DFT results

Crystal; Case; Method; Remark; Result
product complex for the gas-phase ligand-exchange reaction WH3Br2 + AlH3 → WH4Br + AlH2Br; in the doublet electronic state; ωB97X-D3(BJ); -; "W–Br distance (bond broken in the reaction) 4.25 angstrom; W-Br Mayer bond order (bond broken by the reaction) 0.03; Al–H distance (bond broken in the reaction) 2.06 angstrom; Al-H Mayer bond order (bond broken by the reaction) 0.15; W–H distance (bond formed in the reaction) 1.70 angstrom; Mayer bond order (MBO) of the W–H bond created during the reaction 0.79"
gas-phase ligand-exchange reaction WBr5 + AlI3 → WBr4I + AlBrI2; -; ωB97X-D3(BJ); -; "first reactant's reacting W–Br bond length 2.39 angstrom; first-reactant Mayer bond order for the W–Br bond that undergoes reaction 1.20; atomic charge of W in the first reactant from Hirshfeld population analysis 0.39 e; d(Al–I) of the reacting bond in the second reactant 2.43 angstrom; Mayer bond order of the second reactant's reacting aluminum–iodine bond 1.29; net atomic charge of Al in the second reactant from Hirshfeld analysis 0.35 e"
insertion reaction WBr5 + SiCl2 → W(SiBrCl2)Br4 in the gas phase; -; ωB97X-D3(BJ); the bond is only partly broken in the product; "product W-Br distance for the bond that was broken 2.83 angstrom; Mayer bond order of the broken W-Br bond in the product 0.38; distance between the newly bonded W and Si atoms in the product 2.50 angstrom; W-Si Mayer BO (bond formed, product) 0.86; distance between the newly bonded Si and Br atoms in the product 2.25 angstrom; Si-Br Mayer BO (bond formed, product) 0.99"
gas-phase protolysis WH2Cp2 + HBr → WH2CpBr + CpH; -; ωB97X-D3(BJ); -; "W-Br bond length in the first product (bond formed by the reaction) 2.39 angstrom; Mayer bond order of the first product's new tungsten–bromine bond 1.11; Hirshfeld charge of W in the first product 0.25 e; new H–C bond length in the second product 1.11 angstrom; Mayer bond order between the newly bonded H and C atoms in the second product 0.92"